Computed values

TiNbGe2Si2 (C2) by r2SCAN → E_form -0.42 eV/atom
InGaOSe2 (Cc) by r2SCAN (remark: doubtful: it relaxed to a cell whose proportions differ from the given one's by over 8%) → V/N 24.7 Å3/atom